[r2SCAN+rVV10] W(110) + 0.5 ML O (2×1, 3-fold hollow) + 14.2 F(ads) per nm², removal of one surface atom as WF5(g), surface area of 1.13 nm² per cell (remark: not checked against measurements; a rebuilt layer, which a real surface needn't reach; an upper bound): removal energy at the easiest site found, with any ligands taken from the surface = 2.67 eV